According to rev-vdW-DF2, an ordered monolayer of the carboxylic acid C12H24O2 (R-COOH → RCOO* + ½ H2, R = undecyl) on clean Pt(111) (4.28 molecules per nm², 2 per cell) (remark: this kind of calculation missed its lab check; such changes were mostly too negative) has a change in work function on coating of -2.01 eV.
According to r2SCAN+rVV10 on rev-vdW-DF2 geometries, an ordered monolayer of the thiol C12H23F3S (R-SH → RS* + ½ H2, R = 12,12,12-trifluorododecyl) on clean Rh(111) (4.6 molecules per nm², 2 per cell) (remark: this kind of calculation missed its lab check; such changes were mostly too negative) has a change in work function on coating of 0.23 eV.